crystal  symmetry  system  method  theoretical E_gap [eV]
TaSnS4  C2/m  2D form, 5-layer  HSE06+D3(BJ)  0.00
NbMo2Ir  Ama2  -  DFT-HSE06  0.00
RuB  Immm  (010) surface plane, film 7.4 angstroms in thickness  DFT-HSE06  0.00
Ru5Ir  P-62m  (10-10) surface, 12.1 Å film  SCAN+rVV10  0.00
SrAg2Te2  P-3m1  (11-20) surface plane, film 9.3 angstroms in thickness  HISS  2.30
SnGeSi4  I-4m2  (100) surface, 6.0 Å film, hydrogen-capped  DFT-r2SCAN  1.31
KYSiSe2S2  P2_1  -  DFT-HSE06  3.48
RuIr  Pmma  (001) surface plane, film 14.1 angstroms in thickness  HISS  0.00